| Formula | Case | Functional | Remark | Result |
|---|---|---|---|---|
| entrance-channel complex of the gas-phase ScCl3 + Si2H6 → ScHCl2 + SiH3SiH2Cl exchange reaction | total electron spin 0 | PW6B95-D3(BJ)//ωB97X-D3(BJ) | not checked against measurements | relative enthalpy ΔH at 298 K (isolated reactants taken as zero) -51.0 kJ mol⁻¹ |
| H_i in amorphous InGaZnO4 with a low mass density of 5.53 g/cm³ | realization no. 1 of the 168-atom cell, electron chemical potential at the CBM, atomic reference ½H2 | HSE06 (relaxed in HSE06) | a learned potential made the glass; not checked against measurements; includes a lasting rearrangement of the glass | E_form at the most stable site (OH beside 2 trapped e⁻, q = -1) -0.18 eV |